| compound | symmetry | case | theory | integrated spin magnetization in the atom's Voronoi volume [electrons] |
|---|---|---|---|---|
| alpha-quartz SiO2 | P3221 | Tc on Si's site, charge +1, spin 1, about C2 symmetry, nucleus: Si with 4 O at 1.59 to 1.67 Å, 3.21 Å from the atom with the most spin, mean of 2 alike | PBEsol on HSE06 geometries | 0.010 |